compound	symmetry	case	theory	remark	total magnetic moment per atom [Bohr magnetons per atom]	experiment
CaCoGe₂Ni	#119	-	HSE06	-	0.28	-
α′-CoFe	-	ε_[001] = +0.8%, uniaxial	HSE06	-	2.47	unstrained CoFe (CsCl type (B2), Pm-3m): saturation moment per atom 2.35 μB (atomically ordered)
BiCl₆V	#148	ε_[0001] = +2%, uniaxial	LDA	-	0.25	-
Ca2CoTeO6	P21/c	spins ferromagnetic	B3LYP	-	0.30	-
GeSc₂Ti	#63	-	PBEsol	doubtful: it relaxed to a cell whose proportions differ from the given one's by over 8%	0.31	-
Pu2SOF2	P-4m2	P-4m2 order with 33% unlike pairs	HSE06	-	1.67	-
Fe₃O₁₄SbSi₂Sr₃	#150	120° spin structure	r2SCAN	-	0.00	-
Co₂Cu₅Ni₅	#12	in the Co₂Pt₅Ni₅ lattice	PBEsol	-	0.49	-
Al₆Co₅Pt	#65	P = 2 GPa	PBEsol	-	0.11	-
Cu₃MnNi₂Pd₂	#99	-	PBEsol	-	0.48	-
Mo2InGaO8	Imm2	at 7.5 GPa	PBEsol	-	0.15	-
Ru4Co5	I4/mmm	-	PBEsol+SOC	doubtful	0.21	-
Cu₄Ti₃	#139	+1.5% strain along [110], no Poisson relaxation	SOGGA	-	0.05	-
H₂Np	#225	ε_biax = +2.4% in the (001) plane	rVV10	not the ground state	1.32	-
Al₄CoIr₂Ni	#99	-	HSE12	-	0.18	-
Co₅Fe₅NiPt	#44	ε_biax = -1% in the (001) plane	PBEsol	-	1.93	-
MgNiPt₂	#123	spins antiparallel between neighbouring (001) planes	LDA	-	0.00	-
BeMn3Te4	P-4m2	on the lattice of BeZn3Te4	PBEsol	-	1.77	-
Co₂V	#71	in the VPt₂ lattice	PBEsol	doubtful	0.66	-
C₁₀H₂CuF₁₂O₄	#2	P = 1 GPa	HSE06+D3(BJ)	-	0.03	-
FeNi₄Pd₃	#71	-	vdW-DF2	-	0.84	-
rutile O₂V	#136	-	PBEsol	-	0.33	-
CsI₃Ti	#194	ε_biax = +1% in the (101̄0) plane	HSE06	-	0.40	-
F₆NiOs	#148	-	r2SCAN	-	0.50	-